PET-MAD-S 1.6 (machine-learned potential) run on PbSiCl6 (space group Fm-3m) finished: lowest optical phonon frequency at Γ (imaginary shown as negative) = -62.11 cm-1
DFT (PBEsol) run on SrTaNO2 (space group Pmc2_1), -2% [010] uniaxial strain finished: optical transition energy (median) = 5.618 eV, elastic strain energy = 4.274 meV/atom, σ (uniaxial, tension positive) = -5.071 GPa
hybrid DFT (HSE06) run on CaZnCdSO6 (space group R3) finished: volumetric mass density = 5.375 g/cm3, average nearest-neighbor distance = 1.821 Å, unit-cell parameter a = 5.344 Å, length of lattice vector c = 12.96 Å, mean distance between the sulfur site and the 6 closest atoms = 1.671 Å
hybrid DFT (HSE06) run on AuRhS2 (space group P2/c), keeping the AuCoS2 lattice finished: calculated lowest direct bandgap = 0.464 eV
DFT (PBEsol) run on Cu2ZnGeTe3Se (space group P1), P1 atomic arrangement with 42% mixed pairs finished: calculated energy band gap = 0.00 eV
DFT (PBEsol) run on hexagonal HfB2, +3% [0001] uniaxial strain finished: average DOS within approximately ±0.2 eV of the Fermi level = 0.100 states/eV per atom, elastic strain energy = 11.25 meV/atom, σ (uniaxial, tension positive) = 12.32 GPa
hybrid DFT (HSE06) run on InAl3AsSb3 (space group Pmm2) finished: calculated energy band gap = 1.25 eV
DFT (r2SCAN) run on CoIn2SiO6 (space group R3), keeping the CoIn2GeO6 lattice finished: largest on-site spin moment = 2.685 μB
r2SCAN+rVV10 run on Sn3O4 (space group P2_1/c) finished: Voigt–Reuss–Hill shear modulus = 34.53 GPa, Young's modulus (Voigt–Reuss–Hill average) = 81.30 GPa, Poisson's ratio (Hill) = 0.177
PET-MAD-S 1.6 (machine-learned potential) run on CaAu4P2 (space group Cmmm) finished: formation enthalpy = -0.36 eV per atom
DFT-LDA run on Se2S (space group P2_1), -3.6% biaxial (001) strain at constant perpendicular cell length finished: calculated energy band gap = 1.51 eV
DFT-LDA run on SnPt4S7Se3 (space group P3m1), at 6 GPa finished: average DOS within approximately ±0.4 eV of the Fermi level = 0.172 states/eV per atom